r2SCAN+U run on CuMnVO4 in Cmcm, #63, (1 0 0)-oriented surface, a half layer of O termination above CuMnVO2, 2 O and CuMnVO2 finished: outer atoms move out from slab middle (O) = -0.26 Å
DFT-r2SCAN run on MgNi2O3(O2) in Cmcm, #63, (0 1 0)-oriented surface, MgO2 termination above O finished: outer atoms move out from slab middle (Mg) = -0.34 Å, outer atoms move out from slab middle (O) = -0.02 Å
DFT-r2SCAN run on La3Ti2O7 in I4/mmm, #139, (1 0 2)-oriented surface, TiO2 termination above La finished: outer atoms move out from slab middle (Ti) = -0.48 Å, outer atoms move out from slab middle (O) = -0.40 Å
r2SCAN+U run on Cu2CoB2O6 in P2_1/c, #14, (1 0 -1)-oriented surface, O termination above 2 Cu and 2 O finished: outer atoms move out from slab middle (O) = -0.36 Å
DFT-r2SCAN run on zinc titanium nitride in P3m1, #156, (11-20)-oriented surface, ZnTiN2 termination above ZnTiN2 finished: outer atoms move out from slab middle (Zn) = 0.10 Å, outer atoms move out from slab middle (Ti) = -0.26 Å, outer atoms move out from slab middle (N) = 0.00 Å
r2SCAN+rVV10 run on ZnBeTe2 in I-42d, #122, (1 0 2)-oriented surface, Te termination above Zn2Be2Te2 finished: outer atoms move out from slab middle (Te) = 0.17 Å
DFT-r2SCAN run on ZrPtGe in Pnma, #62, (2 1 0)-oriented surface, Ge termination above Zr finished: outer atoms move out from slab middle (Ge) = 0.07 Å
DFT-r2SCAN run on NaSr3SbO6 in R-3c, #167, (01-12)-oriented surface, a half layer of NaSr termination above O finished: outer atoms move out from slab middle (Na) = 0.07 Å, outer atoms move out from slab middle (Sr) = -0.29 Å